Q: What does DFT-HSE06 give for Pd_Si in 4H-silicon carbide (P6_3mc) (4H polytype, charge -2, spin 1, on the hexagonal site of Si, about C3v symmetry, nucleus: Si with 4 C at 1.83 to 1.90 Å, 3.07 Å from the atom with the most spin, mean of 6 alike) (remark: the ground state is unsure; the isotropic part lacks core polarization)?
A: The isotropic hyperfine constant a(²⁹Si) is 1.98 MHz and the anisotropic HF interaction constant b for ²⁹Si (defined by A∥ = a + 2b) is -0.25 MHz.

Q: What does DD-PBE0 on HSE06 geometries give for Au on Si's site next to interstitial Cr in diamond cubic Si (Fd-3m) (charge 0, spin 3/2, about C3v symmetry, nucleus: Si with 4 Si at 2.32 to 2.36 Å, 6.0 Å from the atom with the most spin, mean of 3 alike) (remark: may be spin-contaminated; sensitive to the k-mesh; the isotropic part lacks core polarization)?
A: The isotropic hyperfine constant a(²⁹Si) is 2.65 MHz and the anisotropic HF interaction constant b for ²⁹Si (defined by A∥ = a + 2b) is 0.64 MHz.